Computed values

[r2SCAN] lanthanum copper antimonide La6Cu7Sb8 [R3, No. 146]: volume = 23.7 Å³ per atom
[r2SCAN] Li2Pd3Be2 intermetallic [I4/mmm, No. 139]: volume = 12.7 Å³ per atom